compound & case & functional & remark & IR intensity per cell from the dynamic dipole normal to the surface [km/mol] \\
\hline
α-cristobalite SiO2(101) with 4.9 single silanols per nm² & band of the skeletal bend at N bonded to two C and Hf (mixed with the skeletal bend at Hf bonded to N and four O; one mode per cell) at the reacting site before the step O-Hf(NEtMe)(OH)2* + H2O → O-Hf(OH)3* + HNEtMe (earlier: Hf(NEtMe)4 binds at O-H and loses NEtMe as HNEtMe, then H2O replaces the grafted group's NEtMe with OH, releasing HNEtMe (twice)), 1.6 nm² cell & r²SCAN+rVV10 & not checked against measurements & 25 \\
clean 2×1-reconstructed Si(001) surface & band of the Ge-Si stretch of SiH3 bonded to Ge (one mode per cell) at the reacting site after the step SiH4(g) → SiH3* + H* (at neighbouring atoms of two dimers in one row (bare Ge and bare Ge)), slab model with a cell area of 2.4 nm² & PBEsol & not checked against measurements; the product may have lower forms & 0.0 \\